First-principles data

HSE06 predicts that Cu2BeSiTe4 (I-42m, tetragonal) has a calculated energy band gap of 0.87 eV.
r2SCAN+rVV10 gives Sr3(AsO4)2 (strontium arsenate) (R-3m, rhombohedral) a calculated energy band gap of 5.06 eV.
DD-RSH-CAM with spin-orbit coupling predicts that CaHgO2 (R-3m, rhombohedral) has a calculated energy band gap of 5.16 eV.
r2SCAN gives ScZrBe2Si2 (P-3m1, trigonal) a calculated energy band gap of 0.00 eV.
r2SCANh predicts that Ba23PbMo8O48 (P-1, triclinic) has a calculated energy band gap of 2.62 eV.
HSE06 gives CsTl3Zn2B4O10 (P-1, triclinic) a calculated energy band gap of 3.99 eV.
r2SCAN predicts that cubic NaTaO3 (Pm-3m) has a calculated energy band gap of 2.81 eV. When NaTaO3 (perovskite) is measured, the band gap is 4.0 eV (undoped photocatalyst).
HSE06 gives Ni11Fe2O14 (P-1, triclinic) a calculated energy band gap of 3.10 eV.